Calculated properties

We ran HSE06 hybrid DFT on an Si2=N• dangling bond near the Si3N4/polar Al0.25Ga0.75N interfaces (3.3 Å into the amorphous Si3N4 from interface 1, the metal face, (0001), of Al0.25Ga0.75N against Si3N4, total charge 0, reaction: N• + H2 → N-H + H) (remark: one path at one site in one model; not checked against measurements) and found that its Ea,fwd is 0.23 eV, its activation energy for the reverse reaction, Ea,r is 0.81 eV and its ΔE = E_final − E_initial is -0.58 eV.
When the reaction Si-H + HF → Si-F + H2 of one molecule with one Si-H bond in a-SiC:H with 42 at.% H (modeled as Si40C44H60) (at one 1.49 Å bond selected for a low transition-state energy, attacked Si coordinated by H (1.49 Å) and three C (1.86, 1.90 and 1.92 Å), leaving H by 1 Si) is calculated with PBE0-D3(BJ) on r²SCAN+rVV10 geometries (remark: barely checked against measurements; the glass is a bond-switching model; probably about 0.2 eV too low, to judge by coupled cluster on molecules), the energy of the activated complex relative to the free gas and the bare glass is 0.95 eV and the activation energy Ea from the lowest-energy pre-reaction state at the bond is 1.28 eV.
We ran HSE06//r²SCAN+rVV10 on the removal of one surface atom as SiBr2(g) on Si(111):H (one H per top Si atom) after 2.6 nm⁻² of the H is displaced by Br (1.15 nm² supercell) (remark: not checked against measurements; an upper bound) and found that its removal energy of the most easily removed site found, with surface species providing any ligands is 6.41 eV.
We ran LDA on r²SCAN+rVV10 geometries on the Zr(0001)/w-Al0.75Sc0.25N(0001)/Zr(0001) junction in short circuit (8 cation monolayers, zigzag-chain minority-cation order, hcp Zr epitaxially strained to the film, single-domain state) (remark: the same calculation in r2SCAN+rVV10 missed its lab check; an interface reacted; includes any change in the interface's bonding) and found that its Φn(P away from electrode) − Φn(P toward electrode) is -0.80 eV.
We ran r2SCAN meta-GGA on interstitial N in ScSi (Cmcm) (remark: not checked against measurements) and found that its formation energy relative to the most stable N site in the extreme Sc-rich limit, where a native defect has zero formation energy is 1.02 eV, its formation energy relative to the most stable N site in the extreme Si-rich limit, where a native defect has zero formation energy is 0.00 eV and its defect formation energy relative to the lowest-energy N site, with chemical potentials halfway between their extremes is 0.00 eV.
We ran r²SCAN+rVV10 on the reaction TiCl4 → TiCl3* + Cl* (dissociative adsorption) on bare Ru(0001) (1.01 nm² cell) (remark: other bonds change too; the saddle covers only a later part of the step) and found that its d(Ti–Cl) at the TS (bond cleaved) is 3.30 Å and its lower bound on the size of the imaginary frequency along the reaction coordinate at the TS is 74 1/cm.
When gaseous GeCl2(OtBu) (name: (tert-butoxo)dichlorogermanium) is calculated with ωB97M-V without VV10//ωB97X-D3(BJ), the total dipole moment is 3.08 D.
We ran r2SCAN meta-GGA on AuAl2 (Fm-3m) (C1 fluorite lattice, fully relaxed shear along [100] on the (001) plane) (remark: the structure may change to another form before the highest stress) and found that its length of the most stretched Al–Al bond at 14.9% shear strain is 3.523 Å, its length of the most stretched Al–Al bond at 15.8% shear strain is 3.560 Å, its length of the most stretched Al–Al bond at 17.5% shear strain is 3.629 Å, its length of the most stretched Al–Al bond at 21% shear strain is 3.763 Å, its length of the most stretched Al–Al bond at 23.2% shear strain is 3.828 Å and its length of the most stretched Al–Al bond at 24.5% shear strain is 3.857 Å.
When an In atom (with a share of the trapped electrons; neighbours O at 2.09, 2.25 and 2.32 Å; H at 2.21 Å; nearest metal In at 2.88 Å; 1.92 Å from the defect) at an O vacancy holding one H (charge -1; as H on metal; the missing O was bonded to 3 In; nearest metals In at 1.9 Å, In at 2.2 Å, In at 2.4 Å, In at 2.5 Å and Ga at 3.6 Å) in amorphous In-Ga-Zn oxide (In:Ga:Zn = 5:1:6) is calculated with LAK ΔSCF on r²SCAN geometries (remark: not checked against measurements; a learned potential made the glass; it may ionize in a larger cell; metals trap two of the electrons, and in HSE06 such forms are almost never as stable as charge +1; includes a lasting rearrangement of the glass; without the cell's charged background, about 0.2 eV higher per unit of positive charge), the In 3d core-level binding energy shift relative to the In average in the defect-free film is -0.11 eV.
We ran transition-state theory on HSE06-D3(BJ)//r²SCAN+rVV10 on the reaction [C5H9O2]* + Hf(NMe2)4 → NMe2* + [C5H9O2]Hf(NMe2)3* (Hf(NMe2)4 = tetrakis(dimethylamido)hafnium) at a full inhibitor layer of pivalic acid (bound by tBuCOOH + OH* → C5H9O2* + H2O; 3.3 per nm²) on amorphous HfO2 with 6.7 OH per nm² (1.19 nm² cell, gas at 10 Pa) (remark: not checked against measurements; a chelated product may be lower; a higher saddle may lie on the way; a product has no bond to the surface, and might desorb; an unconfirmed saddle; one patch of a glass that a learned potential made; the product can fall back, so it assumes a further step that takes 1 s; with estimated vibrations) and found that its lg(r_net / s⁻¹) per site, competing pathways excluded, T = 150 °C is -25.9, its lg(r_net / s⁻¹) per site, competing pathways excluded, T = 250 °C is -24.4 and its lg(r_net / s⁻¹) per site, competing pathways excluded, T = 350 °C is -23.8.
We ran DFT (PBEsol) on interstitial Cl at the 1/2⟨110⟩ edge dislocation in Rh (Fm-3m) (b = 1/2⟨110⟩, line direction ⟨112⟩, slip plane (111), defect spacing of 9.3 Å along the line) (remark: the same calculation in r2SCAN missed its lab check in other metals) and found that its binding energy to the dislocation (positive = attractive) is 3.48 eV.
When the 180° polarization domain wall on (31-40) in wurtzite-structure BN (at +4% biaxial strain transverse to the polar axis, IDB* domain wall, kink-to-kink distance 3½ cells, step carried by the kinks already present) is calculated with HSE06 on r²SCAN+rVV10 geometries (remark: not checked against measurements), the σDW is 751 mJ/m² and the areal energy barrier for rigid domain-wall motion by one step is 460.6 mJ/m².
We ran PBE0-D3(BJ)//ωB97X-D3(BJ) on the gas-phase dissociation HfCl(OEt) → HfCl + OEt (remark: not checked against measurements; the spin-orbit correction may lower a closed shell slightly too much; a structure keeps a stray imaginary mode) and found that its 0 K bond dissociation energy is 5.15 eV.
When one triplet O2 molecule in SiO2 in a low-density amorphous state (bottleneck of one cell, d(center–nearest atom) = 3.15 Å in the unperturbed host, guest–host d_min = 3.12 Å for O···O) is calculated with PBE0-D3(BJ) on r²SCAN+rVV10 geometries (remark: not checked against measurements; the glass is a bond-switching model; the search can miss sites where the gas takes an electron or reacts; the top is approximate, as no saddle converged), the Ea for permeation (highest transition state on the easiest route through the glass vs. the free gas) is -0.15 eV and the activation energy for diffusion, from the most stable site to the top of the easiest path through the glass is 0.06 eV.
When O_C–O_i in 4H-SiC (lowest-energy configuration for each charge state) is calculated with HSE06 hybrid DFT (remark: not checked against measurements), the Ω_rel at q = 0 is 9.8 Å³, the biaxial strain coefficient of the formation energy, (001) plane, tensile strain positive, charge state q = 0 is -255 meV/%, the strain sensitivity of the defect formation energy under [100] uniaxial tensile stress, signed minimum over orientations (q = 0) is -145 meV/% and the maximum ∂E_form/∂ε over orientations, uniaxial tension along [100] with lateral relaxation, charge state 0 is -13 meV/%.
We ran CCSD(T)//ωB97X-D3(BJ) on the ionizing collision of an electron with a free AuCl(C2H4) molecule producing Au(C2H4) + Cl⁺ + 2e (remark: not checked against measurements) and found that its thermodynamic threshold energy at 0 K is 17.34 eV.
When an O atom (bonded to 4 Hf at 2.09 to 2.24 Å; 4.1 Å into the monoclinic HfO2(001) from the electrode's outer plane) in a stack of m-phase HfO2(001) film between TiN(111) contacts is calculated with LAK ΔSCF on r²SCAN geometries (remark: atoms' shifts narrowly missed their lab check; one small model of the interface; the oxide's binding energies are probably too high), the oxygen 1s photoelectron binding energy Eb below the Fermi level, calibrated to one experimental reference line is 531.78 eV.
When one Sc atom on free-standing graphene with a hexavacancy (one ring removed) is calculated with r²SCAN+rVV10 (remark: this method missed its lab check), the E_bind at the most favourable binding site, free-atom reference, positive when bound is 8.85 eV, the ΔE at the most stable site vs. bulk Sc is -4.65 eV and the energy at the most stable site relative to an adatom on the pristine sheet is -7.29 eV.
When the reaction of adsorbed NH3 with adsorbed Br to give adsorbed NH2 and HBr on the Si-terminated hexagonal MoSi2(10-11) surface is calculated with rev-vdW-DF2, the stretched N-H bond length in the TS geometry (bond breaking) is 1.55 Å, the d(H–Br) at the transition state for the incipient bond is 1.57 Å, the absolute value of the transition-state imaginary frequency, frozen slab is 400 1/cm, the net Bader charge of the adsorbate at the transition state is -0.72 e and the ZPVE correction to the forward barrier height is -0.19 eV.
We ran ωB97M-V/SMD//B3LYP-D4 with no outer waters and a literature proton hydration energy on the dissociation of aqueous [SnF2(H2O)] into H⁺ and [SnF2(OH)]⁻ (remark: this method missed its lab check; the method's mean absolute error on like measurements is 4.1 log units) and found that its ionisation constant pKa at 25 °C is 4.1 and its standard reaction Gibbs energy at 25 °C is 23.2 kJ mol⁻¹.
We ran detailed balance with unit sticking on r²SCAN+rVV10//rev-vdW-DF2 on WOF4 adsorbed on W(110) (remark: the same calculation in rev-vdW-DF2 missed its lab check on binding energies) and found that its lg(k_des/s⁻¹) at T = 200 °C is -18.1, its lg(k_des/s⁻¹) at T = 300 °C is -12.0 and its lg(k_des/s⁻¹) at T = 400 °C is -7.7.
When F_i–H_i in monoclinic ZrO2 (P21/c) (C1 geometry, q = 0) is calculated with HSE06 at r²SCAN's lattice (remark: the structure may be metastable in r2SCAN), the bond length r(H–O) in the defect centre is 0.967 Å, the d(H···O) from the defect H to the closest acceptor it faces is 1.843 Å and the defect bond length d_F-Zr (shortest) is 2.120 Å.
We ran RPBE on rescaled rev-vdW-DF2 geometries on Ti in place of one Cu atom 2.5 Å below the Cu(110) surface (remark: the same calculation in rev-vdW-DF2 missed its lab check on pure metals) and found that its Ti-for-Cu substitution energy vs. solid titanium and copper is -0.01 eV and its segregation energy relative to the equivalent site 3.7 Å below the surface (negative if this site is favored) is -0.27 eV.
When a perovskite superlattice with SrTiO3 and BaTiO3 layered parallel to the (110) plane (1 and 3 cation planes in turn, stress-free, space group Pm, pseudocubic axes a ≤ b) is calculated with DFT-LDA (remark: not checked against measurements; the cell is polar, so this may be a frozen ferroelectric's response; omits the quantum motion that keeps real SrTiO3 non-polar), the formal-charge ionic polarization is 15.5 μC/cm2.
We ran optB88-vdW//rev-vdW-DF2 on the reaction TiI4* + Si* → TiI3* + SiI* on Si-terminated TiSi(210) (axes b < c < a) (remark: this method puts whole depositions too far uphill) and found that its reaction energy with each species adsorbed separately is 0.01 eV.
When the gas-phase dissociative electron attachment e⁻ + c-C4H7F → C4H6F⁻ (SMILES F[C]1CCC1) + H (parent molecule: fluorocyclobutane) is calculated with PBE0-D3(BJ)//ωB97X-D3(BJ) (remark: not checked against measurements), the thermodynamic threshold energy at 0 K is 3.87 eV.
When a free pair of neutral xenon and lanthanum atoms (energies in the center-of-mass system, classical scattering by the repulsive branch of the lowest state identified) is calculated with scalar-relativistic r²SCAN (remark: not checked against measurements), the diffusion cross-section Q⁽¹⁾ at E = 100 eV is 6.87 Å², the diffusion cross-section Q⁽¹⁾ at E = 300 eV is 4.11 Å², the diffusion cross-section Q⁽¹⁾ at E = 1000 eV is 2.19 Å² and the diffusion cross-section Q⁽¹⁾ at E = 3000 eV is 1.15 Å².
When polar orthorhombic (Pca21) ZrO2 with Ti on 6.25% of the cation sites (ε = -3% (biaxial), (001) film, Zr30Ti2O64 SQS supercell, uniform P reversal along the tetragonal-mediated path) is calculated with DFT (PBEsol) (remark: the same calculation in r2SCAN+rVV10 missed its lab check; real films switch at far lower fields), the intrinsic coercive field from max. dE/dP along the path, forward switching is 12.6 MV/cm and the intrinsic coercive field for backward switching, from the steepest slope of the energy path is 12.7 MV/cm.
When the reaction Si-O + H2 → Si-H + H-O of one molecule with one Si-O bond in amorphous SiO2 with one OH group to six Si (modelled as Si36O75H6) (mean over 3 typical bonds) is calculated with r²SCAN on r²SCAN+rVV10 geometries (remark: the same calculation in r2SCAN+rVV10 missed its lab check on reaction energies; the glass is a bond-switching model), the energy of reaction from the separated gas molecule and glass, negative when energetically favored is 1.47 eV.
When a Zn atom (neighbours O at 1.92, 1.93, 2.06 and 2.18 Å; nearest metal Zn at 2.86 Å; 2.28 Å from the defect) at an O vacancy (charge +2; the missing O was bonded to 1 In, 1 Ga and 2 Zn; nearest metals Zn at 2.1 Å, In at 2.2 Å, Zn at 2.3 Å, Ga at 2.6 Å and Ga at 3.6 Å) in amorphous phase of InGaZnO4 (3 K/ps quench) is calculated with r²SCAN ΔSCF (remark: not checked against measurements; a learned potential made the glass; includes a lasting rearrangement of the glass; without the cell's charged background, about 0.2 eV higher per unit of positive charge), the Zn 2p core-level binding energy shift relative to the Zn average in the defect-free film is 0.59 eV.
We ran ωB97M-V//ωB97X-D3(BJ) on the gas-phase dissociation AlMe2(OEt)⁻ → AlMe2⁻ + OEt (remark: not checked against measurements; a structure keeps a stray imaginary mode; the ion is at best metastable) and found that its E_diss at 0 K is 3.90 eV.
We ran DFT (PBEsol) on La/W co-substituted Pca2₁ HfO2 (La on 12.5% of cation sites, W on 6.25% of cation sites) (cell and ions relaxed to zero stress, single Hf26La4W2O64 SQS cell, single-domain state, 1 along the long axis, 3 along P measured from the fluorite phase) (remark: not checked against measurements) and found that its piezoelectric stress coefficient e33 is -1.66 C/m², its piezoelectric stress coefficient e31 is -2.11 C/m², its piezoelectric stress coefficient e32 is -1.30 C/m², its piezoelectric stress coefficient e15 is -0.25 C/m² and its piezoelectric stress coefficient e24 is 0.52 C/m².